Formula	Case	Method	Remark	Dopant-induced mean bond-vector change of cation layer 7 (layers counted from the face near the dopants) [Å]
free-standing α-Al$_{2}$O$_{3}$(0001) thin film (corundum, R-3c, 7 cation layers)	indexed on a 4.8 × 4.8 × 13.0 Å cell, 2×2 cell, bare, doped with 2 N for O and 1 O vacancy per 78 Å² cell, dopants in the second cation layer	r²SCAN+rVV10	not checked against measurements; includes a move of the O vacancy to the surface	0.00